DFT results

| crystal | symmetry | functional | result |
|---|---|---|---|
| Ba₂LaIr | R3m | DFT (r2SCAN) | mean imaginary dielectric constant ε₂ due to interband transitions at wavelengths of 800 to 2500 nm 22 |
| Sr2Pd3Si | R-3m | DFT (r2SCAN) | dNN(Pd–Si) 2.66 angstrom; dNN(Sr–Pd) 3.05 angstrom |
| RbAg₂IrBr₈ | P1̄ | r²SCAN+rVV10 | net spin moment 0.0 μ_B/atom |
| ScZr₂Ni₃Al₃ | Amm2 | DFT (r2SCAN) | shear modulus of elasticity 60.9 GPa; Young's modulus E 159 GPa; Poisson's ratio (μ) 0.31; density 5.66 g/cm³; bulk modulus 137 GPa; universal elastic anisotropy (AU) 2.3 |
| YbMgNiH₄ | P2₁3 | r²SCAN shifted to the HSE06 gap + spin-orbit coupling | direct absorption coefficient at 589 nm 0.00 per μm; photovoltaic efficiency limit of a 0.5 μm film from direct optical transitions 18.2 % |
| Ag4Au2Bi3 | C2/m | DFT (r2SCAN) | CIELAB lightness L* 85; CIELAB red-green coordinate a* 0.00; b* coordinate in CIELAB colour space 1; C* value in CIELAB color space 1 |
| B2 ScRu | Pm-3m | DFT (r2SCAN) | Sc 3d PDOS per atom integrated over occupied states 1.8; scandium 3d band centre (filled states only, Fermi level at zero) -1.80 eV; Ru 4d PDOS per atom integrated over occupied states 7.6; ruthenium 4d band centre (filled states only, Fermi level at zero) -1.64 eV |
| C₂H₁₀BGa | P2₁2₁2₁ | r²SCAN+rVV10 | electron m* (∥ b) 2.7 m_0; me* along a 5.4 m_0; electron effective mass along c 6.5 m_0 |
| Bi2MgPtO6 | P21/c | DFT (r2SCAN) | C46 -0.5 GPa |
| Ag8Al3 | C2/m | DFT (r2SCAN) | interband contribution to ε2 at 3 eV 8.3; interband contribution to ε2 at 5 eV 3.8 |
| InSnO₂F | P4mm | r²SCAN+rVV10 | average QTAIM atomic volume of In 12.8 Å^3; average QTAIM atomic volume of Sn 22.1 Å^3; average QTAIM atomic volume of O 13.6 Å^3; average QTAIM atomic volume of F 13.9 Å^3 |
| VMnFe₂ | F4̄3m | DFT (r2SCAN) | unscreened plasma energy of the conduction electrons 4.33 eV; energy of the lowest-lying plasmon 9.38 eV; absorptance averaged over the solar spectrum in the opaque limit 41 %; light transmittance τv of a 10 nm layer 15 %; mean imaginary dielectric constant ε₂ due to interband transitions at wavelengths of 800 to 2500 nm 37 |
| SbNS2Cl6 | Immm | r²SCAN+rVV10 | S 3p PDOS per atom integrated over occupied states 3.4; S 3p-band center vs. VBM (occupied states) -3.10 eV; Cl 3p PDOS per atom integrated over occupied states 5.4; Cl 3p-band center vs. VBM (occupied states) -1.56 eV |
| ZnMnTiS₄ | Imma | DFT (r2SCAN) | largest sphere-integrated spin magnetisation 4.08 Bohr magnetons; average spin splitting within 1 eV below the valence band maximum 0.092 eV; average spin splitting within 1 eV above the conduction band minimum 0.052 eV; maximum current spin polarization 29 %; energy by which the best altermagnetic configuration is favored over the best non-altermagnetic one 1.3 meV per magnetic atom |
| Ba₂Pd₃As | Pmm2 | DFT (r2SCAN) | average QTAIM atomic volume of Ba 26.8 Å^3; average QTAIM atomic volume of Pd 25.8 Å^3; average QTAIM atomic volume of As 26.1 Å^3 |
| Ca₂AsP | P3m1 | r²SCAN+rVV10 | EFG tensor eigenvalue Vzz for As 35.1 ×10²¹ V/m²; (Vxx − Vyy)/Vzz at the As site 0.00; magnitude of CQ(As) 264 MHz; highest As NQR frequency 132 MHz; EFG tensor eigenvalue Vzz for P 13.4 ×10²¹ V/m²; (Vxx − Vyy)/Vzz at the P site 0.00 |
| C₁₀H₈N₈Pt | C2/c | r²SCAN+rVV10 | average QTAIM atomic volume of Pt 19.7 Å^3; average QTAIM atomic volume of C 10.2 Å^3; average QTAIM atomic volume of N 13.7 Å^3; average QTAIM atomic volume of H 5.8 Å^3 |
| Pd2IrS2 | Ibam | DFT (r2SCAN) | reflectivity at 450 nm 50 %; reflectivity at 550 nm 52 %; reflectivity at 633 nm 49 %; reflectivity at 650 nm 49 % |
| La8SiAs5 | I-4 | r²SCAN+rVV10 | K0 66 GPa |
| Rb₆O(PO₄)Cl | F4̄3m | DFT (r2SCAN) | ΔE_hull 65 meV per atom; energy of cohesion 3.77 eV/atom; density 3.33 g/cm³ |
| YGaGe₂ | P4/mmm | DFT (r2SCAN) | K0 78 GPa |
| rhodonite (MnSiO3) | P-1 | r²SCAN+U | energy separation between the spin-up and spin-down valence band maxima 0.00 eV; absolute difference between majority- and minority-spin CBM energies 0.16 eV |
| gruzdevite (Cu₆Hg₃Sb₄S₁₂) | - | r²SCAN shifted to the HSE06 gap | static index of refraction (electronic only) 3.22; high-frequency dielectric constant 10.4; refractive index n (λ = 589 nm) 3.90; long-wavelength refractive-index anisotropy 0.016; birefringence value (Δn) at λ = 589 nm 0.236; threshold energy for direct absorption of 1 per micrometer 1.14 eV |
| Mg₃Pt₂Zn₂ | C2/m | DFT (r2SCAN) | interband contribution to ε2 at 0.5 eV 44; interband contribution to ε2 at 0.75 eV 32; interband contribution to ε2 at 1 eV 27; interband contribution to ε2 at 1.25 eV 14; interband contribution to ε2 at 1.5 eV 9.5; interband contribution to ε2 at 2 eV 5.0 |
| Sc₄MgRu₃ | P4/mmm | DFT (r2SCAN) | EFG tensor eigenvalue Vzz for Mg -0.37 ×10²¹ V/m²; (Vxx − Vyy)/Vzz at the Mg site 0.00; magnitude of CQ(Mg) 1.79 MHz; highest Mg NQR frequency 0.536 MHz |
| K₂Ni₃PdF₁₂ | R3̄m | r²SCAN+U | E_form -2.3 eV/atom |
| CaYRhPt | F4̄3m | DFT (r2SCAN) | interband contribution to ε2 at 0.5 eV 134; interband contribution to ε2 at 0.75 eV 61; interband contribution to ε2 at 1 eV 35; interband contribution to ε2 at 1.25 eV 21; interband contribution to ε2 at 1.5 eV 14; interband contribution to ε2 at 2 eV 8.7 |
| C₈H₁₈Cl₃FeN₂O₆ | C2 | r²SCAN+U+rVV10 | mean atomic spin moment of iron including its induced spin density 5 Bohr magnetons |
| Ba₃Sr₆Pt | R3̄m | DFT (r2SCAN) | D(EF) 0.71 per eV per atom |
| Na₂NpGeO₆ | P4₂/m | DFT (r2SCAN) | separation of the two highest valence bands in the VBM spin channel 0.00 eV; energy offset to the valence-band maximum of the other spin channel 0.91 eV |
| YTa₆C₃S₆ | C2/m | DFT (r2SCAN) | C46 2.0 GPa |
| Ca₃HfPd₄ | P4/mmm | DFT (r2SCAN) | ε1 at 633 nm -9.9; imaginary part of the dielectric constant at a wavelength of 633 nm 8.4 |